## orthorhombic V$_{5}$O$_{6}$ (Fddd)
r²SCAN results
V/N: 10 Å^3/atom